LDA predicts that a 2D form of TiMoSe4 has a vacuum work function of 5.80 eV.
GGA-PBEsol predicts that a 2D form of Fe2PCl (-0.5% uniaxial strain along a shortest lattice vector) (remark: doubtful: the cells may differ in a second way, such as a distortion that only some of them made, so their differences needn't come from the stated change) has a vacuum work function of 5.41 eV.
r²SCAN predicts that a sheet of WTe2 has a vacuum work function of 4.51 eV.
vdW-DF2 gives a sheet of WSeTe a vacuum work function of 5.07 eV.
r²SCAN predicts that a 2D form of WAsBr (-0.5% biaxial strain in its plane) has a vacuum work function of 4.50 eV.
GGA-PBEsol predicts that a 2D form of ReSeTe (remark: doubtful) has a vacuum work function of 3.50 eV.
GGA-PBE gives a 2D form of CuClBr (remark: doubtful) a vacuum work function of 6.03 eV.
GGA-PBEsol predicts that a 2D form of MoZrS4 has a vacuum work function of 6.15 eV.
PW91 predicts that a 2D form of VTe2 (vanadium ditelluride) has a vacuum work function of 4.55 eV.
HSE06 predicts that a 2D form of SnMoTe4 (remark: doubtful: this k-mesh is coarse for a metal) has a vacuum work function of 5.05 eV.
LDA predicts that a 2D form of Ge3S2Te3Se (remark: doubtful) has a vacuum work function of 5.14 eV.
GGA-PBEsol gives a 2D form of TiVO4 a vacuum work function of 6.25 eV.
GGA-PBEsol predicts that a 2D form of Mo2ReS5Se (remark: doubtful) has a vacuum work function of 4.02 eV.
GGA-PBEsol predicts that a 2D form of BSb (boron antimonide) has a vacuum work function of 3.90 eV.
r²SCAN gives a 2D form of VSe2 (vanadium diselenide) (on the lattice of NbSe2) a vacuum work function of 5.54 eV.
GGA-PBE gives a 2D form of ordered NbSe1.5Te0.5 (remark: doubtful) a vacuum work function of 5.40 eV.
GGA-PBE gives a sheet of ZrSnSe4 a vacuum work function of 5.88 eV.
GGA-PBE predicts that a 2D form of HfSTe (remark: doubtful) has a vacuum work function of 4.59 eV.
r²SCAN gives a 2D form of NbWS2Te2 (remark: doubtful) a vacuum work function of 4.92 eV.
GGA-PBE predicts that a 2D form of YTe3 (yttrium tritelluride) has a vacuum work function of 4.81 eV.
AM05 predicts that a sheet of GeSe2 (remark: doubtful) has a vacuum work function of 5.64 eV.
AM05 gives a 2D form of HfPtZr2Te8 a vacuum work function of 4.61 eV.
vdW-DF predicts that a 2D form of GeBiSbS4 (+2% uniaxial strain in its plane, at right angles to a shortest lattice vector) (remark: doubtful) has a vacuum work function of 6.35 eV.
MS2 predicts that a 2D form of NbO2 (niobium dioxide) has a vacuum work function of 7.05 eV.
vdW-DF-cx gives a 2D form of Mg2FeO6 (remark: doubtful: the run may have ended in a false, metastable or unconverged electronic or spin state) a vacuum work function of 8.15 eV.
GGA-PBEsol gives a 2D form of HfTiS2Se2 a vacuum work function of 5.50 eV.
r²SCAN gives a 2D form of C (carbon) (+3% uniaxial strain along a shortest lattice vector) (remark: doubtful) a vacuum work function of 4.38 eV.
r²SCAN gives a 2D form of HfSnS2Se2 (+1.5% uniaxial strain in its plane, at right angles to a shortest lattice vector) (remark: doubtful) a vacuum work function of 6.19 eV.
r²SCAN gives a 2D form of VPd5Br2 a vacuum work function of 5.05 eV.
HSE06 predicts that a 2D form of CeLaTe6 (+1% biaxial strain in its plane) (remark: doubtful: this k-mesh is coarse for a metal) has a vacuum work function of 4.99 eV.
LDA gives a sheet of CoVS2Br2 (+0.75% biaxial strain in its plane) (remark: doubtful) a vacuum work function of 5.18 eV.
rSCAN predicts that a 2D form of ordered Zr0.5Ti0.5Se2 (-1% biaxial strain in its plane) (remark: doubtful: the k-mesh, or the interpolation on it, may be too coarse) has a vacuum work function of 5.38 eV.